## Ta$_4$MoTe$_{10}$ (R3m, No. 160)
r2SCAN results
remark: doubtful: it includes the strain energy of another functional's geometry
E$_f$: -0.37 eV/atom

## AuIn2 (Fm-3m), -0.75% uniaxial strain along [111]
r2SCAN results
N(E) within ~0.2 eV of E$_F$: 0.331 states/eV per atom
average Fermi velocity: 12.07 10⁵ m/s
strain energy: 0.064 meV atom⁻¹
uniaxial stress (tension positive): -0.285 GPa

## Na$_2$In$_2$S$_3$Te (C2, No. 5)
PBEsol results
cell volume per atom: 28.3 Å^3/atom

## BaAu$_3$Cu$_2$ (P6/mmm, No. 191)
MACE-MPA-0 (machine-learned potential) results
lowest zone-center optical phonon frequency (negative if imaginary): 52.63 cm^-1

## Fe3Pt2Ni (C2/m)
MACE-MPA-0 (machine-learned potential) results
compression modulus: 200 GPa

## W$_3$Ti$_2$Si$_2$C$_7$ (R3m, No. 160), at 3 GPa
r2SCAN results
remark: doubtful: the average over energy may be far from the value at the Fermi level itself, and can even change the other way
N(E) within ~0.4 eV of E$_F$: 0.372 states/eV per atom

## InPbBi (Pnma, No. 62)
MACE-MPA-0 (machine-learned potential) results
remark: without LO-TO splitting
maximum zone-center phonon frequency (no LO-TO splitting): 79 cm^-1

## Cd$_3$Zn$_5$S$_6$Se$_2$ (P3m1, No. 156)
PET-MAD-S 1.6 (machine-learned potential) results
E$_f$: -0.88 eV/atom